C1 Nb3 Ni3 in Fd3̄m; DFT-r2SCAN; E_form -0.33 eV atom⁻¹
Na3 O2 S2 V1 in Pbca; DFT-HSE06; calculated lowest direct bandgap 3.42 eV; calculated E_g^SOC 3.37 eV